Compound & Symmetry & Method & Result \\
\hline
C10H12F6O6 & P21/c & r²SCAN + SOC & r²SCAN energy gap with spin-orbit interaction 5.86 eV \\
CsRbNaSb & P-3m1 & r²SCAN+rVV10 shifted to the HSE06 gap & calculated blueshift of the absorption onset from the bandgap 0.26 eV; direct absorption onset at α = 10 μm⁻¹ 1.90 eV; α at 589 nm (direct transitions only) 23 per μm; theoretical maximum power conversion efficiency of a 0.5 μm thick solar cell from direct absorption 23.9 % \\
Mg$_{3}$Ni$_{2}$Ga$_{2}$ & Pbcm & r²SCAN & shortest Ni–Ga bond length 2.32 angstrom; shortest Mg–Ni bond length 2.66 angstrom; shortest Mg–Ga bond length 2.75 angstrom \\
TaMnB$_{2}$ & Pnma & r²SCAN & number of electrons in occupied 5d states per Ta atom 3.9; E$_{F}$-referenced center of mass of the occupied Ta 5d partial DOS -3.74 eV; number of electrons in occupied 3d states per Mn atom 5.8; E$_{F}$-referenced center of mass of the occupied Mn 3d partial DOS -2.41 eV; number of electrons in occupied 2p states per B atom 2.6; E$_{F}$-referenced center of mass of the occupied B 2p partial DOS -5.03 eV \\
lithium titanium pyrophosphate & P2$_{1}$ & r²SCAN+U & Curie–Weiss temperature -0.14 K \\
BaNi$_{2}$(AsO$_{4}$)$_{2}$ & R-3 & r²SCAN+U & unsigned quadrupole coupling constant (QCC) of Ni 0.538 MHz; highest Ni NQR frequency 0.269 MHz; electric field gradient (EFG) V$_{zz}$ at arsenic nuclei -6.75 ×10²¹ V/m²; arsenic electric field gradient (EFG) asymmetry parameter 0.00; unsigned quadrupole coupling constant (QCC) of As 50.7 MHz; highest As NQR frequency 25.4 MHz \\
EuLu2S3 & P-3m1 & r²SCAN & volume per atom 20.9 A^3/atom \\
Mn5Fe5C4 & P1 & r²SCAN & magnetization M 1.75 μB per atom \\
Sr$_{2}$MnPd$_{4}$As$_{3}$ & P-4m2 & r²SCAN & DOS(E$_{F}$) 0.46 per eV per atom \\
Sc$_{5}$O$_{5}$N & C2/m & r²SCAN & interband part of Im ε(ω) at a photon energy of 3 eV 0.54; interband part of Im ε(ω) at a photon energy of 5 eV 1.4 \\
RhAuZn$_{6}$ & Fmmm & r²SCAN & real part of the dielectric function at 633 nm -11; imaginary part of the dielectric constant at a wavelength of 633 nm 19 \\
Sr$_{4}$CaGe$_{3}$ & I4/mcm & r²SCAN & interband part of Im ε(ω) at a photon energy of 0.5 eV 2.6; interband part of Im ε(ω) at a photon energy of 0.75 eV 5.4; interband part of Im ε(ω) at a photon energy of 1 eV 8.7; interband part of Im ε(ω) at a photon energy of 1.25 eV 7.8; interband part of Im ε(ω) at a photon energy of 1.5 eV 9.7; interband part of Im ε(ω) at a photon energy of 2 eV 11 \\